Simulation summary

formula & space group & method & computed direct band gap [eV] \\
\hline
InWOF2 & P4/mmm & hybrid DFT (HSE06) & 0.43 \\